First-principles data

Pt2P3N in P21, -3% uniaxial strain along [010]; DFT (PBEsol); total energy per atom referenced to zero strain: 15.08 meV per atom; uniaxial stress (+ tensile, − compressive): -11.82 GPa
Hf3TiCN3 in Pm-3m; PBEsol+DMFT; largest lasting magnetic moment of any d shell in the paramagnetic regime: 0.212 Bohr magnetons; largest unscreened (instantaneous) d-shell local moment: 1.473 Bohr magnetons; mass enhancement m*/m: 1.183
Ag2In2Se3S in Pm; OFR2; average volume per atom: 26.8 Å³/atom
orthorhombic SiS2 in Ibam, -3% uniaxial strain along [100]; DD-RSH-CAM; calculated E_gap: 5.08 eV
Al2NP in Pmn21, -1% biaxial strain in the (001) plane; BLYP; calculated direct band gap: 0.453 eV
GaAlP2 in P3m1, +2% uniaxial strain along [11-20]; DFT (r2SCAN); average volume per atom: 20.6 Å³/atom
HfMoS3Te in P3m1, at 3 GPa; DFT (LDA); density of electronic states g(E) within roughly 0.2 eV on either side of the Fermi level: 0.644 states/eV per atom
TlGaCl2F4 in C2/m; DFT (PBEsol) (remark: doubtful); directional harmonic mean hole mass ⟨1/m_h*⟩⁻¹: 1.250 m_e